Crystal & Space group & System & Functional & Remark & Result \\
\hline
TaTi$_9$Rh$_6$ & Cmmm, no. 65 & two solute atoms near each other & r2SCAN+SOC & doubtful: it includes the strain energy of another functional's geometry & pair association energy (negative favors association) 0.022 eV \\
NaSrTa2O6 & Cmmm & neutral O interstitial, 30-atom cell, from the pure elements & r²SCAN & - & E$_{form}$ -1.12 eV \\
WTe2 & P-6m2 & sheet, 3 layers & HISS+SOC & - & IP 4.65 eV \\
Sn$_2$PbTeO$_4$Br$_2$ & Amm2, no. 38 & - & MS2 & - & directionally averaged hole effective mass (harmonic mean) 1.401 mₑ \\
Zn$_4$In$_4$Ga$_3$Ge & P1, no. 1 & - & SevenNet-l3i5 (machine-learned potential) & - & B$_0$ 44 GPa \\
PtPS & P213 & - & r²SCAN & - & mean atomic volume 16.7 Å³ per atom \\
Cu$_8$Sn (110) & I4/mmm, no. 139 & 11.0 Å slab & LDA & doubtful: it includes the strain energy of another functional's geometry & surface formation energy 2.01 J m-2 \\
W$_2$Cr$_4$GeSi & P4/mmm, no. 123 & - & r2SCAN+rVV10 & - & magnetic moment 0.51 μB/atom \\
Au9CuIn2 & P4/mmm & - & rMS-RPBEl & - & near-Fermi-level density of states (DOS, window half-width ≈ 0.4 eV) 0.324 states/eV per atom \\
IrNiO$_4$ (001) & P2/c, no. 13 & 5.0 Å slab & HSE06 & - & magnetic moment 0.17 μB/atom \\
Ca$_2$NH (calcium nitride hydride) & Fd$\bar{3}$m, no. 227 & (110) face, 8.8 Å slab & HSE12s & doubtful: it includes the strain energy of another functional's geometry & surface formation energy 1.33 J m-2 \\
reidite (zirconium silicate) & I4$_1$/a, no. 88 & substitutional Mg on the Zr site (MgZr), 1-in-8 replacement & PBEsol & - & substitutional energy 7.52 eV \\